Calculated properties

When the Zn–As complex (ZnGa–AsN) in wurtzite GaN in P63mc (charge 0, spin 1/2, about Cs symmetry, nucleus: Ga with 3 N at 1.92 to 1.93 Å and 1 As at 2.29 Å, 2.29 Å from the atom with the most spin) is calculated with DFT-HSE06 (remark: the isotropic part lacks core polarization), the isotropic hf interaction constant a of ⁶⁹Ga is -42.4 MHz and the b(⁶⁹Ga) (axial hf term, A∥ = a + 2b) is 3.48 MHz.
When the vacancy–Ca complex (VO–CaGa) in beta-Ga2O3 (charge +2, spin 1/2, on the Ga site with 4 O at a mean 1.84 Å and the O site with 3 Ga at a mean 1.91 Å, about C1 symmetry, nucleus: Ga with 4 O at 1.83 to 1.86 Å, 3.36 Å from the atom with the most spin) is calculated with PBEsol on HSE06 geometries (remark: the isotropic part lacks core polarization), the isotropic hf interaction constant a of ⁶⁹Ga is -20.8 MHz and the b(⁶⁹Ga) (axial hf term, A∥ = a + 2b) is 0.73 MHz.
When the vacancy–Sn complex (VGa–SnGa) in cubic GaAs (charge 0, spin 1, about Cs symmetry, nucleus: Ga with 4 As at 2.44 to 2.47 Å, 4.58 Å from the atom with the most spin, mean of 2 alike) is calculated with DFT-HSE06 (remark: probably depends on the cell's size; the isotropic part lacks core polarization), the isotropic hf interaction constant a of ⁶⁹Ga is -21.8 MHz and the b(⁶⁹Ga) (axial hf term, A∥ = a + 2b) is 1.21 MHz.
We ran DD-PBE0 on HSE06 geometries on a substitutional Sn impurity at the P site (SnP) in zinc-blende GaP (charge +1, spin 1, about C3v symmetry, nucleus: Ga with 4 P at 2.35 to 2.38 Å, 5.98 Å from the atom with the most spin, mean of 6 alike) (remark: the ground state is unsure; the isotropic part lacks core polarization) and found that its isotropic hf interaction constant a of ⁶⁹Ga is 4.20 MHz and its b(⁶⁹Ga) (axial hf term, A∥ = a + 2b) is 3.23 MHz.